Simulation summary

PSG with a cation fraction P/(P + Si) of 1/9 (model Si32P4O74), reaction Si-O + CH3OH → Si-OCH3 + H-O of one molecule with one Si-O bond, single reaction site chosen for low E_TS and low E_product, 1.63 Å bond, first shell of attacked Si: 4 O, of leaving O: 2 Si, θ(Si–O–Si) = 126°
functional: r2SCAN on r2SCAN+rVV10 geometries
remark: not checked against measurements; the glass is a bond-switching model
encounter complex energy relative to the infinitely separated molecule and glass: -0.13 eV

non-polar orthorhombic (Pbcn) Hf0.5Zr0.5O2 with Se on 6.25% of the anion sites, stress-free, one quasi-random Hf16Zr16O60Se4 cell
functional: DFT-PBEsol
remark: not checked against measurements
energy difference from the polar Pca2_1 phase, E − E(Pca2_1): 11.4 meV per formula unit

antipolar o-HfO2 (001) film (Pbca, freestanding, 6 cation layers thick), bare surfaces, (hkl) referred to 10.0 × 5.2 × 5.0 Å, 1 Ti-for-Hf substitution per 52 Å² cell, dopants in the outermost cation layer
functional: LDA on r2SCAN+rVV10 geometries
remark: the same calculation in r2SCAN+rVV10 missed its lab check
E_segr relative to Ti in the middle of the slab (negative means segregation is preferred): -1.075 eV per Ti

reaction AlH(EtCp)* → Al(EtCp)* + H* on Al-terminated NiAl(100)
functional: optB88-vdW//rev-vdW-DF2
remark: this method puts whole depositions too far uphill; an adsorbate's ring lies on the surface, and has nearly left its metal
energy change of the surface reaction, each species adsorbed on its own: 0.01 eV

Rh (Fm-3m), atomic hydrogen adsorbed on the (111) surface, fcc-site H* at the step with bonds to 2 Rh(edge) and 1 Rh(terrace), 1 H* per 8.0 Å of close-packed B step (triangular microfacet), unreconstructed vicinal (332), 12.3 Å terraces
functional: DFT-PBEsol
vertical position with respect to the bulk-terminated step edge (positive upward): 0.92 Å
lateral offset from the unrelaxed step edge toward the lower terrace: -0.76 Å
shortest H-Rh interatomic distance: 1.84 Å

bare Cu(100), ordered monolayer of the thiol C6H5F9S (R-SH → RS* + ½ H2, R = 1H,1H,2H,2H-perfluorohexyl), 2.63 molecules per nm², 1 per cell
functional: BEEF-vdW on rev-vdW-DF2 geometries
remark: not checked against measurements
WF of the uncoated surface: 4.73 eV

the reaction ZrBr4(g) + 4 SiH4(g) → ZrSi2(s) + 2 SiBr2(g) + 8 H2(g)
functional: r2SCAN+rVV10//rev-vdW-DF2
remark: this method missed its lab check, putting depositions too far uphill
reaction energy (electronic): 3.61 eV
free energy change of the reaction at 200 °C, 1 bar of each gas: 0.57 eV
free energy change of the reaction at 300 °C, 1 bar of each gas: 0.01 eV
free energy change of the reaction at 400 °C, 1 bar of each gas: -0.58 eV

boundary diffusion of Au in fcc Ir along the Σ11 (113)[1-10] symmetric tilt boundary
functional: DFT-PBEsol
remark: the same calculation in r2SCAN missed its lab check
diffusion activation energy along [1-10], including any defect formation: 2.97 eV
diffusion activation energy along [33-2], including any defect formation: 4.01 eV
change in diffusion activation energy from bulk to boundary (direction of lowest activation energy): -1.37 eV
Q_gb,min − Q_bulk + E_seg: -1.80 eV